Calculated properties

formula  symmetry  theory  average distance from the Nb site to its 5 nearest neighbors [Å]
NbN  Cm  DFT-r2SCAN  2.166
MgNb2O6  C2/m  DFT-r2SCAN  1.960